We ran transition-state theory on r2SCAN+rVV10 with PBEsol's prefactor on a single Ru adatom at a B step (with a triangular microfacet), with Ti in every third site of its edge, of Ru(0001) (remark: this method missed its lab check on barriers; the adatom is metastable, as it's lower once it enters or rearranges the surface; the program warned about an electronic state; functionals disagree on its spin; the slab's magnetism may be an artefact; the added element's arrangement is assumed) and found that its rate per path of hopping on the terrace (25 °C) is 230 s⁻¹, its rate per path of hopping on the terrace (100 °C) is 26000 s⁻¹, its rate per path of hopping on the terrace (250 °C) is 5.7e+06 s⁻¹ and its rate per path of hopping on the terrace (400 °C) is 1.1e+08 s⁻¹. We ran r2SCAN+rVV10 on SiMe3(NMe2) adsorbed on Ir(111), with a quarter layer of O in fcc hollows (2×2) (coverage 0.98 per nm², intact) (remark: at best metastable, as a reacted form is lower in r2SCAN+rVV10) and found that its net Bader charge on the adsorbate is 0.35 e and its work function change on adsorption is -1.41 eV. We ran PBEsol on the solute element Mo at the (111)-oriented free surface of Cu (copper) [Fm-3m] (unreconstructed, with the A step (close-packed, with a square microfacet), on the vicinal (557) surface with terraces 12.4 Å wide, one Mo per 7.6 Å of step, with Mo in place of a top-layer Cu atom at the step's foot) and found that its magnetic moment of Mo is 0.0 μB. We ran rev-vdW-DF2 on the band of the Si-H stretch of SiH bonded to three Si (2 modes per cell) at the reacting site after the step Si2H6(g) → SiH3* + SiH3* (at two bonded surface atoms (bare Ge and bare Ge)) on otherwise H-passivated (110) surface of Si (1.3 nm² cell) (remark: not checked against measurements; the product may have lower forms) and found that its infrared intensity (per cell, field normal to the surface) is 14 km/mol. When an O atom (bonded to 1 In, 2 Ga and 1 Zn; to 1 In and 2 Ga without the defect; 2.86 Å from the defect) at interstitial H (charge -1; as H on metal; nearest metals Ga at 1.5 Å, Ga at 3.2 Å and In at 4.0 Å) in low-density amorphous InGaZnO4 (4.75 g/cm³) is calculated with LAK on r2SCAN geometries (remark: such values missed their lab check; a learned potential made the glass; usually not the lowest form at this charge), the quadrupole coupling C_Q of ¹⁷O is 1.68 MHz. We ran ωB97M-V/SMD//B3LYP-D4 on the aqueous cleavage of the Si-O bond of Si(OH)3-OSiH3 (a cluster model of SiO2) by water (6 further explicit waters, in pure water, associative path) (remark: this method missed its lab check) and found that its electronic energy of the reactant complex relative to the separated reactants is -59.2 kJ/mol, its electronic energy of the first transition state relative to the separated reactants (Si-O forms and H transfer) is 1.3 kJ/mol, its electronic energy of the first intermediate relative to the separated reactants (adduct) is -1.7 kJ/mol, its electronic energy of the second transition state relative to the separated reactants (H transfer) is 11.3 kJ/mol, its electronic energy of the second intermediate relative to the separated reactants (adduct) is 4.8 kJ/mol and its electronic energy of the third transition state relative to the separated reactants (Si-O breaks) is 3.4 kJ/mol. We ran PBEsol ΔSCF on r2SCAN+rVV10 geometries on a C atom (in CH3In; bonded to 3 H and In) of reacted InMe3 (split into CH3In (on N) and 2 × CH3 (on Al)) on clean AlN(10-10) (coverage 1.08 per nm²) (remark: its lab check passed, but had no case like this; other products may be lower) and found that its core-level C 1s binding energy (from the vacuum level of the adsorbate-free surface, calibrated to one measured line) is 289.57 eV. We ran r²SCAN on O_{i} migration in TiSi2 (titanium disilicide) [Fddd] (at the highest saddle for diffusion in three dimensions, O next to 3 Si and 1 Ti) (remark: rough, from a coarse k-mesh) and found that its relaxation volume is 9.5 Å³. We ran PBE0-D3(BJ)//ωB97X-D3(BJ) on the dissociative (e,2e) ionization of gas-phase P(NH2) to NH2⁺ and neutral P (remark: not checked against measurements; a ground state's spin is unsure) and found that its thermochemical threshold energy at 0 K is 14.29 eV. We ran HSE06 on r2SCAN+rVV10 geometries on gallium-doped Hf0.5Zr0.5O2, monoclinic P21/c polymorph, 6.25% cation-site substitution, 1.56% of O sites vacant as compensation (stress-free, one quasi-random Hf15Zr15Ga2O63 cell) (remark: not checked against measurements) and found that its highest filled level relative to the polar Pca21 phase's (aligned at the anions) is 0.03 eV and its lowest empty level relative to the polar Pca21 phase's (aligned at the anions) is 0.23 eV. We ran r²SCAN on Ge (germanium) [Fd-3m] (in shear on (111) along [11-2], other stresses relaxed) and found that its distance between the Ge-Ge neighbours that the load stretches most (at 38.5% shear strain) is 2.548 Å. When ZrO2:(Y,Nb) in the polar Pca2₁ phase, on 3.12% and 3.12% of cation sites respectively (stress-free, one quasi-random Zr30YNbO64 cell) is calculated with r²SCAN (remark: not checked against measurements), the lattice constant a is 5.291 Å, the lattice constant b is 5.076 Å and the lattice constant c is 5.102 Å.